Computed values

r2SCAN+SOC gives RaO [P63/mmc] (remark: doubtful) a hole conductivity effective mass (directional harmonic mean) of 0.863 m_0.
PBEsol gives Ca₄Ni₄Cd [C2/m] an enthalpy of formation of -0.15 eV atom⁻¹.
HSE06 gives high-temperature hexagonal barium aluminum oxide (-1.2% strain applied along the [0001] axis) (remark: doubtful) a hole conductivity effective mass (directional harmonic mean) of 2.754 m_0.
GFN1-xTB (tight binding) predicts that SiGe5 [P21/m] has an arithmetic mean of the Voigt and Reuss shear moduli of 35.27 GPa, a Hill-averaged Young's modulus of 90.69 GPa, a Poisson's ratio from the Hill-averaged bulk and shear moduli of 0.286, a Vickers hardness (empirical model) of 5.326 GPa, a longitudinal sound velocity v_l (polycrystalline) of 5.098 km/s and a speed of sound (shear waves, polycrystal) of 2.793 km/s.
LDA predicts that TiMnS₈ [P422] has an elastic constant C33 of 187.3 GPa, an elastic constant C44 of 30.00 GPa, a Poisson's ratio from the Hill-averaged bulk and shear moduli of 0.246, a longitudinal sound velocity v_l (polycrystalline) of 6.452 km/s, a speed of sound (shear waves, polycrystal) of 3.744 km/s and a Debye temperature Θ_D from the average sound velocity of 488.9 K.
r2SCAN predicts that BaCaMnO₄ [I4mm] (remark: doubtful) has an electron band mass of 0.41 m_0.
HSEsol gives Hf₃B₄ [Immm] a mean density of states in a window of roughly ±0.2 eV centred on E_F of 0.206 states/eV per atom.
optB88-vdW predicts that fluorite-type PtSn2 [Fm-3m] (-0.75% biaxial strain in the (111) plane) has a mean density of states in a window of roughly ±0.2 eV centred on E_F of 0.374 states/eV per atom, a ⟨v_F⟩ of 8.764 10⁵ m/s, a strain energy of 1.101 meV per atom and an avg. in-plane stress (+ = tension) of -0.942 GPa.